First-principles data

Formula	Case	Method	Remark	Adsorbate-induced vacuum level shift relative to the adsorbate-free surface [eV]
clean (001)-oriented monoclinic HfO₂ surface	reacted GeH4 (split into GeH3 (on O) and H (on Hf)), 0.95 nm⁻² coverage	r2SCAN on r2SCAN+rVV10 geometries	the surface is metastable, as it has a lower form; other products may be lower	-0.21
anatase TiO₂(001) hydroxylated to 4.7 terminal OH groups/nm²	intact adsorbed Si(nPr)Cl3, 0.78 nm⁻² coverage	r2SCAN on r2SCAN+rVV10 geometries	the real surface's full reconstruction is left out	-0.07
α-cristobalite SiO2(101) with 4.9 single silanols per nm²	adsorbed product of the step O-AlMe2* + N2O → O-AlMe(OMe)* + N2 (earlier: AlMe3 monomer binds at O-H and loses Me as CH4), coverage 0.61 per nm²	r2SCAN on r2SCAN+rVV10 geometries	the product may have lower forms	-0.09
OH- and H-passivated Ge(100)-2×1 (one of each per dimer, OH lining one side of the row and H the other)	reacted ClF3 (split into ClF (with no bond to the surface) and 2 × F (on Ge)), 0.78 nm⁻² coverage	r2SCAN on r2SCAN+rVV10 geometries	other products may be lower	0.55